Calculated properties

At the LDA level, Rb2K2ZnP2 in R-3m (+3.6% uniaxial strain along [1-100], other dimensions held) shows a strain energy of 4.876 meV/atom and an applied uniaxial stress (σ > 0 for tension) of 1.224 GPa.

According to SevenNet-0 (machine-learned potential), Tl2Ni3Se4 in Fmmm (+2.4% shear strain between [010] and [100]) (remark: doubtful: it relaxed to a cell whose proportions differ from the given one's by over 8%) has a strain energy of 0.115 meV/atom and a τ of 0.070 GPa.